First-principles data

Compound	Space group	System	Method	Remark	Result
clean AlAs(110)	-	reaction Mg (adatom) + Al (top layer) → Mg (top layer) + Al (adatom) (an adatom's exchange into the top layer), 1.36 nm² cell	RPBE//r2SCAN+rVV10	not checked against measurements; its electronic state is in doubt	forward activation energy 1.60 eV; activation energy of the reverse reaction 1.13 eV
Mo(110) (clean surface)	-	C atom (bonded to H, C and S, and to 2 Mo of the surface) of intact adsorbed thiophene, at a coverage of 0.89/nm²	PBEsol ΔSCF on r2SCAN+rVV10 geometries	its lab check passed, but had no case like this; at best metastable, as a reacted form is lower	C 1s XPS peak position on a Fermi-referenced binding-energy scale calibrated with one measured line 285.00 eV
gaseous RuF(CO)	-	name: carbonylfluororuthenium	ωB97M-V//ωB97X-D3(BJ)	a ground state's spin is unsure; not a one-electron transition, so may not be a spectrum's first strong band	energy change on structural relaxation of the cation after vertical ionization -0.97 eV
the aqueous cleavage of the Si-O bond of Si(OH)-O at a corner of the cage Si4O6, whose other corners bear H (a cluster model of SiO2) by water	-	3 further explicit waters, in pure water, associative path	ωB97M-V/SMD//B3LYP-D4	this method missed its lab check; the change with temperature is unreliable	overall free-energy barrier ΔG‡ (80 °C, largest climb from the reactants or any earlier minimum) 72.5 kJ/mol; lg(k/s⁻¹) per bond from Eyring theory in pure H2O at 80 °C 2.1; overall free-energy barrier ΔG‡ (160 °C, largest climb from the reactants or any earlier minimum) 87.2 kJ/mol; lg(k/s⁻¹) per bond from Eyring theory in pure H2O at 160 °C 2.4
a-HfO₂ with an areal fluorine density of 6.7×10¹⁴ cm⁻²	-	reaction Hf(acac)* + 3 F* → Hf vacancy + HfF3(acac)(g) at a top Hf atom (originally bonded to 5 F and 1 O), surface area of 1.19 nm² per cell	RPBE//r2SCAN+rVV10	not checked against measurements; a state may be metastable; one patch of a glass that a learned potential made; the surface is metastable, as it has a lower form	desorption energy (E_des) of the etch product 1.42 eV
polar orthorhombic (Pca21) Hf0.5Zr0.5O2 with Ti on 6.25% of the cation sites	-	(111) film at -2% biaxial strain, one quasi-random Hf15Zr15Ti2O64 cell, single domain, axis 1 the long one and 3 along the polarization as counted from fluorite	r2SCAN	not checked against measurements	piezoelectric coefficient e33 -1.79 C m⁻²; piezoelectric coefficient e31 -1.80 C m⁻²; piezoelectric coefficient e32 -1.93 C m⁻²; piezoelectric coefficient e15 -0.31 C m⁻²; piezoelectric coefficient e24 0.78 C m⁻²
gaseous RhCp(CO)	-	name: carbonyl(cyclopentadienyl)rhodium	B2GP-PLYP-D3(BJ)//ωB97X-D3(BJ)	not checked against measurements; a ground state's spin is unsure	vertical ionization energy 7.02 eV; adiabatic ionization energy (AIE) 6.89 eV; vertical first electron affinity 1.33 eV; adiabatic electron affinity (EA_a) 1.64 eV
aqueous GaCl₂(H₂O)-SbH₂ + OH⁻ reaction (Ga–Sb cleavage, GaSb cluster model)	-	1 M etchant, +3 explicit H2O, hydrolytic cleavage	LC-ωPBE-D3(BJ)/SMD//B3LYP-D4	this method missed its lab check; includes the metal's uptake of water; the metal may hold too few waters	ΔG of the reactant complex vs. separated reactants (25 °C) -61.1 kJ/mol; ΔG(25 °C) for separated reactants → TS (Ga–Sb cleavage with Ga–O formation and 2 H transfers) 104.2 kJ/mol; product-complex free energy at 25 °C, referenced to the free reactants -51.8 kJ/mol
the aqueous reaction HOOCCOOH + Zn(OH)(OGa(OH)2(H2O))(H2O)2 → Ga(OH)2(OC(O)(C(O)(OH)))(H2O) + Zn(OH)2(H2O)2	-	undissociated molecules at 1 mol/L in pure water, no explicit solvent	ωB97M-V/C-PCM//B3LYP-D4	checked against only a few measurements	ΔG of reaction (25 °C) 59.6 kJ/mol
RhSi	P2₁3, #198	Siᵢ defect	LAK + defect scattering theory	not checked against measurements; only the initial slope, as a whole at.% may add far less; may not be converged with the cell's size; a host atom left its site as it relaxed	residual resistivity increase per at.% of defects, dilute limit 650 μΩ cm per at.%
Sn_5 cluster on monolayer MoS₂	-	most stable structure located, not reacted with the substrate	PBEsol	the same calculation in r2SCAN+rVV10 missed its lab check; the program warned about an electronic state	E_b = (E_slab + n E_atom − E_cluster/slab)/n 2.82 eV
zinc-blende Si₀.₅Ge₀.₅	-	N_Si defect, an ordered alloy, charge 0, spin 1/2, about Td symmetry, nucleus: Si with 4 Ge at 2.40 to 2.42 Å, 6.2 Å from the atom with the most spin, mean of 12 alike	r2SCAN on HSE06 geometries	the isotropic part lacks core polarization	A_iso(²⁹Si) -12.8 MHz; ²⁹Si dipolar hyperfine coupling T (A∥ = a_iso + 2T) -0.71 MHz